Simulation summary

Compound  Case  Theory  Remark  d(Sn-O) of the new bond, product [angstrom]
wurtzite-phase ZnO(0001) ALD starting surface with 5.6 bridging hydroxyls (OH) per nm²  reaction O-H* + Sn(iPr)(NMe2)3 → O-Sn(iPr)(NMe2)2* + HNMe2 (first ligand exchange), 1.08 nm² surface cell  r2SCAN+rVV10  the polar slab has an unscreened field  1.93
amorphous SiO2 with 4.1 OH per nm²  reaction O-H* + Sn(NMe2)4 → O-Sn(NMe2)3* + HNMe2 (first ligand exchange), 1.45 nm² cell  r2SCAN+rVV10  one patch of a glass that a learned potential made  2.02